First-principles data

c-elemental silicon, C interstitial
functional: HSE06 hybrid DFT
charge-state transition level (0/+) referenced to the VBM: 0.35 eV
charge-state transition level (0/+) under the CBM: 0.80 eV
charge-state transition level (−/0) referenced to the VBM: 0.96 eV
charge-state transition level (−/0) under the CBM: 0.19 eV
experiment: Si (Fd-3m): defect level above the valence band 0.27 eV (for C, interstitial C, donor (+/0)), defect level below the conduction band 0.9 eV (for C, donor (+/0), interstitial), defect level above the valence band 1 eV (for C, acceptor (0/-), interstitial), defect level below the conduction band 0.1 eV (for C, acceptor, interstitial carbon (split-interstitial))

MgIrGa (P-6m2)
functional: r2SCAN meta-GGA
principal EFG component V_zz at the Ir site: -9.83 ×10²¹ V/m²
asymmetry parameter of the electric field gradient at Ir: 0.00